| Crystal | Space group | Functional | Remark | Result |
|---|---|---|---|---|
| PtIn6Ge2 | P-62m | r2SCAN meta-GGA | - | EFG tensor eigenvalue V$_{zz}$ for Pt 6.27 ×10²¹ V/m²; η$_{Q}$(Pt) 0.00 |
| P63/mmc BN(0001) on R-3m GeSb2Te4(0001) | - | r²SCAN+rVV10 with HSE06 band edges | this method missed its lab check | conduction band offset of BN with respect to GeSb$_{2}$Te$_{4}$ 3.35 eV |
| Cs$_{2}$HgO$_{4}$Pb | C2 | r2SCAN meta-GGA | - | EFG tensor eigenvalue V$_{zz}$ for Hg -53.6 ×10²¹ V/m²; η$_{Q}$(Hg) 0.01; absolute value of eQV_zz/h at the mercury nucleus 502 MHz; highest nuclear quadrupole resonance frequency of mercury 251 MHz |
| PbI$_{2}$/PtTeS bilayer | - | r²SCAN+rVV10 | - | interface dipole barrier -0.223 eV |